Computed values

Calculations on KAuC2 [P4/mmm] with HSE12 yield a calculated minimum direct energy gap of 3.315 eV.
Calculations on a neutral Pd-on-Ti antisite in TiPd5Si [P4/mmm] (28-atom cell) with DFT-r2SCAN yield a density of electronic states g(E) within roughly 0.4 eV on either side of the Fermi level of 0.337 states/eV per atom.
Calculations on a 2D sheet of Ga6 S1 Se1 Te4 [No. 8] (2 layers) with HSE12 (remark: doubtful) yield an E_vac − E_VBM of 5.85 eV.
With DFT-PBEsol, we obtain for a (010)-oriented surface of Al1 Y6 Zn5 [No. 65] (15.0 Å film) a work function Φ of 3.57 eV.
With GFN1-xTB (tight binding), we obtain for As3 B8 P5 [No. 8] an atomic volume of 12.4 Å^3/atom.
Calculations on a (100)-oriented surface of Ge2 Mg1 Sr1 Zn1 [No. 119] (6.6 Å film) with PET-MAD-S 1.6 (machine-learned potential) yield a specific surface energy of 1.04 J/m2.
With DFT-PBEsol, we obtain for a (100)-oriented surface of Cl6 K2 Li1 Sc1 [No. 87] (6.9 Å film) a specific surface energy of 0.22 J/m2.
With DFT-r2SCAN, we obtain for Cr2HfZrN4 [R3m] a density of electronic states g(E) within roughly 0.4 eV on either side of the Fermi level of 0.235 states/eV per atom, a near-EF spin polarization of -31.27 % and a largest local magnetic moment (spin contribution) of 2.654 μB.
Calculations on a 2D sheet of Pd1 Pt3 Se8 with DFT (LDA) yield an E_vac − E_CBM of 4.96 eV.
Calculations on a cobalt-for-germanium substitution in α-cristobalite GeO₂ (1 in 8) with SCAN+rVV10 yield a net spin magnetization integrated over the cell of 5 μB and a largest local magnetic moment (spin contribution) of 3.208 μB.
Calculations on neutral antisite antimony on the indium sublattice in Al3 Ga1 In2 Sb6 [No. 115] (24-atom cell, from the pure elements) with DFT (LDA) (remark: doubtful: it includes the strain energy of another functional's geometry) yield an energy of formation of 1.45 eV.
Calculations on Ag2 F5 H2 [No. 71] with DFT-PBEsol yield a density of electronic states g(E) within roughly 0.2 eV on either side of the Fermi level of 0.499 states/eV per atom.
With DFT-HSE06, we obtain for a (110) film of Ru2AuAl3 (about 11 Å thick (on the ordered crystal's own axes), with Mg for the outermost Al) a density of electronic states g(E) within roughly 0.2 eV on either side of the Fermi level of 0.404 states/eV per atom.
Calculations on a nitrogen-for-sulfur substitution (site 2 of 3) in a sheet of Hf1 Pt2 S3 Se3 (1 in 9) with HSE12s (remark: doubtful) yield an E_vac − E_CBM of 5.04 eV.
Calculations on a (001)-oriented surface of Co1 Ge2 La1 [No. 63] (10.5 Å film) with DFT-PBEsol yield a density of electronic states g(E) within roughly 0.2 eV on either side of the Fermi level of 0.785 states/eV per atom, a near-EF spin polarization of -23.07 % and a largest local magnetic moment (spin contribution) of 0.798 μB.
With DFT-r2SCAN, we obtain for a neutral missing hafnium atom (site 2 of 2) in C1 Ga1 Hf2 [No. 160] (28-atom cell) a mean outward relaxation of the nearest neighbours around the defect of 0.061 Å and a maximum host-atom displacement of 0.544 Å.
With r²SCAN+rVV10, we obtain for the (010) surface of FeCo5Al6 [Cmmm] (12.0 Å film) a work function Φ of 4.92 eV.
With DFT-PBEsol, we obtain for C2 P1 Sb1 Ti4 [No. 187] an atomic volume of 13.4 Å^3/atom.
Calculations on Ni3 Se4 Te2 [No. 12] with DFT-r2SCAN yield a formation energy from the elements of -0.26 eV per atom.
With DFT-r2SCAN, we obtain for Mn substituting for Y in Y2C3N6 [C2/m] (1 in 6) an energy of substitution of 5.91 eV.
With DFT-HSE06, we obtain for P2 Pd8 Sb1 [No. 12] (remark: doubtful: it includes the strain energy of another functional's geometry) a formation energy from the elements of -0.66 eV per atom.
Calculations on orthorhombic EuI₂ [No. 61] with EV93 yield a largest local magnetic moment (spin contribution) of 6.690 μB.
With DFT-r2SCAN, we obtain for As2 Ga1 In3 P1 Sb1 [No. 5] (remark: doubtful: the gap is so narrow that the bands may be inverted) a conduction-band effective mass of 0.02 m_0.
With DFT-r2SCAN, we obtain for a (100)-oriented surface of Hf2 N1 Zr1 [No. 65] (4.8 Å film) a specific surface energy of 1.88 J/m2.